Compound, Space group, Method, Remark, Result
HgGeTe, No. 156, rVV10, -, enthalpy of formation -0.03 eV/atom
Ag8Pb, No. 139, PET-MAD-S 1.6 (machine-learned potential), -, min. optical phonon freq. at Γ (imag. as negative) 64.84 cm^-1
ReMo2Se4Te2, No. 156, r2SCAN+rVV10, doubtful, largest atomic spin magnetic moment 0.913 Bohr magnetons
U2Cu2In, No. 127, GGA-PBEsol, not the ground state, C44 54.22 GPa